Computed values

Crystal	Symmetry	Theory	Volume [A^3/atom]
TiSnSi₂Se₆	R3	r2SCAN+rVV10	25
TlSbO2	C2/c	DFT-r2SCAN	22
RbMoSbO6	P41	DFT-r2SCAN	15
PF₃	P2₁3	r2SCAN+rVV10	17